First-principles data

When the reaction HfCl4 → HfCl3* + Cl* at a full inhibitor layer of 1-hexene (bound by BuCHCH2 → C6H11* + ½ H2; 3.4 per nm²), less one molecule per cell, on clean W(110) surface (lateral cell area 1.48 nm², under 10 Pa of gas) is calculated with transition-state theory on r2SCAN+rVV10 (remark: not checked against measurements; from a constrained structure, not a true saddle; the inhibitors move aside, over an unknown barrier; the product can fall back, so it assumes a further step that takes 1 s; the top may be a constrained point on the way into the layer; with estimated vibrations), the log10 of the net rate per site in s⁻¹, ignoring competing reactions (150 °C) is 3.2, the log10 of the net rate per site in s⁻¹, ignoring competing reactions (250 °C) is -0.1 and the log10 of the net rate per site in s⁻¹, ignoring competing reactions (350 °C) is -2.3. We ran transition-state theory on optB88-vdW//r2SCAN+rVV10 on the reaction [C4H10O3P]H* + Ru(EtCp)2 → [C4H10O3P]Ru(EtCp)* + EtCpH (Ru(EtCp)2 = bis(ethylcyclopentadienyl)ruthenium) at a full inhibitor layer of butylphosphonic acid (bound by BuPO3H2 + OH* → PC4H10O3* + H2O; 4.5 per nm²) on hydroxylated m-ZrO₂(-111) surface (4.5 bridging OH/nm²) (lateral cell area 1.33 nm², under 10 Pa of gas) (remark: not checked against measurements; the reference layer relaxed to a lower form; with estimated vibrations) and found that its log10 of the net rate per site in s⁻¹, ignoring competing reactions (150 °C) is -26.2, its log10 of the net rate per site in s⁻¹, ignoring competing reactions (250 °C) is -21.3 and its log10 of the net rate per site in s⁻¹, ignoring competing reactions (350 °C) is -18.1. We ran transition-state theory on r2SCAN+rVV10 on the reaction Ru(EtCp)2 → C14H17Ru* + H* (by C-H scission; Ru(EtCp)2 = bis(ethylcyclopentadienyl)ruthenium) at a full inhibitor layer of 2,2,6,6-tetramethyl-3,5-heptanedione (enol) (bound by Hthd → C11H19O2* + ½ H2; 1.9 per nm²), less one molecule per cell, on clean Ru(0001) surface (lateral cell area 1.57 nm², under 10 Pa of gas) (remark: not checked against measurements; assumes that the H is carried off; the inhibitors move aside, over an unknown barrier; with estimated vibrations) and found that its log10 of the net rate per site in s⁻¹, ignoring competing reactions (150 °C) is 3.0, its log10 of the net rate per site in s⁻¹, ignoring competing reactions (250 °C) is 4.1 and its log10 of the net rate per site in s⁻¹, ignoring competing reactions (350 °C) is 3.9. When the reaction O-H* + Hf(NMe2)4 → O-Hf(NMe2)3* + HNMe2 (Hf(NMe2)4 = tetrakis(dimethylamido)hafnium) at a full inhibitor layer of 2,2,6,6-tetramethyl-3,5-heptanedione (enol) (bound by Hthd + OH* → C11H19O2* + H2O; 1.4 per nm²), less one molecule per cell, on a-SiO₂ (4.1 OH/nm²) (lateral cell area 1.45 nm², under 10 Pa of gas) is calculated with transition-state theory on r2SCAN+rVV10 (remark: not checked against measurements; from a constrained structure, not a true saddle; one patch of a glass that a learned potential made; other bonds change too; the slab has a lower form; with estimated vibrations), the log10 of the net rate per site in s⁻¹, ignoring competing reactions (150 °C) is 4.1, the log10 of the net rate per site in s⁻¹, ignoring competing reactions (250 °C) is 3.7 and the log10 of the net rate per site in s⁻¹, ignoring competing reactions (350 °C) is 2.4. We ran transition-state theory on r2SCAN+rVV10 on the reaction NMe3 → C3H8N* + H* (by C-H scission; NMe3 = trimethylamine) on clean Mo(110) surface (lateral cell area 1.12 nm², under 10 Pa of gas) (remark: this method missed its lab check on sticking probabilities; assumes that the H is carried off) and found that its log10 of the net rate per site in s⁻¹, ignoring competing reactions (150 °C) is 4.5, its log10 of the net rate per site in s⁻¹, ignoring competing reactions (250 °C) is 4.5, its log10 of the net rate per site in s⁻¹, ignoring competing reactions (350 °C) is 4.4 and its log10 of the net rate per site in s⁻¹, ignoring competing reactions (450 °C) is 4.4. When the reaction Hf(NMe2)4 → C8H23HfN4* + H* (by C-H scission; Hf(NMe2)4 = tetrakis(dimethylamido)hafnium) at a full inhibitor layer of pyridine (bound by pyridine → C5H4N* + H*; 3.8 per nm²) on clean C54-TiSi₂(001) surface (lateral cell area 1.57 nm², under 10 Pa of gas) is calculated with transition-state theory on optB88-vdW//r2SCAN+rVV10 (remark: not checked against measurements; assumes that the H is carried off; the slab has a lower form; with estimated vibrations), the log10 of the net rate per site in s⁻¹, ignoring competing reactions (150 °C) is -25.1, the log10 of the net rate per site in s⁻¹, ignoring competing reactions (250 °C) is -21.7 and the log10 of the net rate per site in s⁻¹, ignoring competing reactions (350 °C) is -19.4. When the reaction triazole → C2H3N3* (with its ring open; triazole = 1,2,4-triazole) on clean Cu(111) surface (lateral cell area 0.88 nm², under 10 Pa of gas) is calculated with transition-state theory on optB88-vdW//r2SCAN+rVV10 (remark: r2SCAN+rVV10 missed its lab check on sticking probabilities; with estimated vibrations), the log10 of the net rate per site in s⁻¹, ignoring competing reactions (150 °C) is -10.5, the log10 of the net rate per site in s⁻¹, ignoring competing reactions (250 °C) is -8.4, the log10 of the net rate per site in s⁻¹, ignoring competing reactions (350 °C) is -6.9 and the log10 of the net rate per site in s⁻¹, ignoring competing reactions (450 °C) is -6.4. When the reaction Hf(OtBu)4 → Hf(OtBu)3* + OtBu* (with further changes of bonds; Hf(OtBu)4 = tetrakis(tert-butoxo)hafnium) on Cu₂O(100) with 5.6 bridging OH/nm² (model of native copper oxide) (lateral cell area 1.43 nm², under 10 Pa of gas) is calculated with transition-state theory on rev-vdW-DF2//r2SCAN+rVV10 (remark: this method missed its lab check on sticking probabilities; crowded by its periodic images; includes a rearrangement of the surface; other bonds change too; the product can fall back, so it assumes a further step that takes 1 s; with estimated vibrations), the log10 of the net rate per site in s⁻¹, ignoring competing reactions (150 °C) is -7.5, the log10 of the net rate per site in s⁻¹, ignoring competing reactions (250 °C) is -9.7, the log10 of the net rate per site in s⁻¹, ignoring competing reactions (350 °C) is -11.2 and the log10 of the net rate per site in s⁻¹, ignoring competing reactions (450 °C) is -12.3. When the reaction iPrOH → OiPr* + H* (by O-H scission, opening one of the surface's Si-N bonds; iPrOH = isopropanol) on amorphous Si3N4 with 4.3 NH2 and 4.3 NH per nm² (1.16 nm² cell, gas at 10 Pa) is calculated with transition-state theory on HSE06-D3(BJ)//r2SCAN+rVV10 (remark: r2SCAN+rVV10 missed its lab check on sticking probabilities; its edge-sharing tetrahedra may be unusually reactive; one patch of a glass that a learned potential made; the product can fall back, so it assumes a further step that takes 1 s; the slab has a lower form), the log10 of the net rate per site in s⁻¹, ignoring competing reactions (150 °C) is -7.2, the log10 of the net rate per site in s⁻¹, ignoring competing reactions (250 °C) is -6.0, the log10 of the net rate per site in s⁻¹, ignoring competing reactions (350 °C) is -5.7 and the log10 of the net rate per site in s⁻¹, ignoring competing reactions (450 °C) is -6.6. We ran transition-state theory on ωB97M-V//r2SCAN+rVV10 on the reaction C5H7O2* + H2 → Hacac + H* at a full inhibitor layer of acetylacetone (enol) (bound by Hacac + OH* → C5H7O2* + H2O; 2.0 per nm²) on a-TiO₂ (4.1 OH/nm²) (lateral cell area 1.46 nm², under 10 Pa of gas) (remark: r2SCAN+rVV10 missed its lab check on layers' densities and losses; one patch of a glass that a learned potential made; the loss may only thin the layer) and found that its log10 of the net rate per site in s⁻¹, ignoring competing reactions (150 °C) is -18.1, its log10 of the net rate per site in s⁻¹, ignoring competing reactions (250 °C) is -13.7, its log10 of the net rate per site in s⁻¹, ignoring competing reactions (350 °C) is -11.0 and its log10 of the net rate per site in s⁻¹, ignoring competing reactions (450 °C) is -9.0. We ran transition-state theory on rev-vdW-DF2//r2SCAN+rVV10 on the reaction O-[C5H13O2Si]* + Ru(EtCp)2 → O-Ru(EtCp)* + [C5H13O2Si]EtCp* (Ru(EtCp)2 = bis(ethylcyclopentadienyl)ruthenium) at a full inhibitor layer of trimethoxy(propyl)silane (bound by Si(nPr)(OMe)3 + H* → SiC5H13O2* + CH4O; 2.5 per nm²), less one molecule per cell, on a-HfO₂ (6.7 OH/nm²) (lateral cell area 1.19 nm², under 10 Pa of gas) (remark: not checked against measurements; from a constrained structure, not a true saddle; one patch of a glass that a learned potential made; the final products' energy is unknown; with estimated vibrations) and found that its log10 of the net rate per site in s⁻¹, ignoring competing reactions (150 °C) is -58.4, its log10 of the net rate per site in s⁻¹, ignoring competing reactions (250 °C) is -47.6 and its log10 of the net rate per site in s⁻¹, ignoring competing reactions (350 °C) is -40.2. When the reaction [C6H5S]* + Ru(tmm)(CO)3 → [C6H5S]Ru(tmm)(CO)2* + CO (Ru(tmm)(CO)3 = tricarbonyl(trimethylenemethane)ruthenium) at a full inhibitor layer of benzenethiol (bound by PhSH → C6H5S* + ½ H2; 2.8 per nm²), less one molecule per cell, on bare TiN(100) (1.78 nm² cell, gas at 10 Pa) is calculated with transition-state theory on optB88-vdW//r2SCAN+rVV10 (remark: not checked against measurements; an unconfirmed saddle; its electronic state is in doubt; with estimated vibrations), the log10 of the net rate per site in s⁻¹, ignoring competing reactions (150 °C) is -7.5, the log10 of the net rate per site in s⁻¹, ignoring competing reactions (250 °C) is -6.5 and the log10 of the net rate per site in s⁻¹, ignoring competing reactions (350 °C) is -5.8. When the reaction HfCl4 → HfCl3* + Cl* at a full inhibitor layer of aniline (bound by aniline + OH* → C6H6N* + H2O; 3.6 per nm²) on wurtzite CoO(0001) with 5.7 bridging OH per nm² (a model of cobalt's native oxide) (1.40 nm² cell, gas at 10 Pa) is calculated with transition-state theory on rev-vdW-DF2//r2SCAN+rVV10 (remark: not checked against measurements; from a constrained structure, not a true saddle; its electronic state is in doubt; other bonds change too; the constraint may raise the top; this method nearly closes the oxide's gap; with estimated vibrations), the log10 of the net rate per site in s⁻¹, ignoring competing reactions (150 °C) is 4.1, the log10 of the net rate per site in s⁻¹, ignoring competing reactions (250 °C) is 3.9 and the log10 of the net rate per site in s⁻¹, ignoring competing reactions (350 °C) is 3.7. We ran transition-state theory on rev-vdW-DF2//r2SCAN+rVV10 on the reaction Hf(NMe2)4 → HfC8H24N4(H2)* (in which the surface's O-H bond parts, with what it took from the surface in brackets; Hf(NMe2)4 = tetrakis(dimethylamido)hafnium) at a full inhibitor layer of trimethoxy(propyl)silane (bound by Si(nPr)(OMe)3 + H* → SiC5H13O2* + CH4O; 1.6 per nm²) on amorphous Ta2O5 with 4.7 OH per nm² (1.27 nm² cell, gas at 10 Pa) (remark: not checked against measurements; from a constrained structure, not a true saddle; one patch of a glass that a learned potential made; the product can fall back, so it assumes a further step that takes 1 s; the slab has a lower form; the top may be a constrained point on the way into the layer; with estimated vibrations) and found that its log10 of the net rate per site in s⁻¹, ignoring competing reactions (150 °C) is -14.7, its log10 of the net rate per site in s⁻¹, ignoring competing reactions (250 °C) is -15.7 and its log10 of the net rate per site in s⁻¹, ignoring competing reactions (350 °C) is -16.4. We ran transition-state theory on HSE06-D3(BJ)//r2SCAN+rVV10 on the reaction O-H* + MoF6 → O-MoF5* + HF at a full inhibitor layer of bis(dimethylamino)dimethylsilane (bound by SiMe2(NMe2)2 + H* → SiC4H12N* + C2H7N; 1.8 per nm²), less one molecule per cell, on amorphous Al2O3 with 7.2 OH per nm² (1.11 nm² cell, gas at 10 Pa) (remark: not checked against measurements; one patch of a glass that a learned potential made; the slab has a lower form; with estimated vibrations) and found that its log10 of the net rate per site in s⁻¹, ignoring competing reactions (250 °C) is 3.8, its log10 of the net rate per site in s⁻¹, ignoring competing reactions (400 °C) is 2.8 and its log10 of the net rate per site in s⁻¹, ignoring competing reactions (550 °C) is 2.2. When the reaction OH* + aniline → NHPh* + H2O on OH-passivated 4H-SiC(0001) (one Si–OH bond per topmost Si) (lateral cell area 0.98 nm², under 10 Pa of gas) is calculated with transition-state theory on HSE06-D3(BJ)//r2SCAN+rVV10 (remark: r2SCAN+rVV10 missed its lab check on sticking probabilities; a higher saddle may lie on the way; an unconfirmed saddle; on the hexagonally stacked one of this polytype's two terraces; with estimated vibrations), the log10 of the net rate per site in s⁻¹, ignoring competing reactions (150 °C) is -32.3, the log10 of the net rate per site in s⁻¹, ignoring competing reactions (250 °C) is -26.2, the log10 of the net rate per site in s⁻¹, ignoring competing reactions (350 °C) is -22.0 and the log10 of the net rate per site in s⁻¹, ignoring competing reactions (450 °C) is -18.9.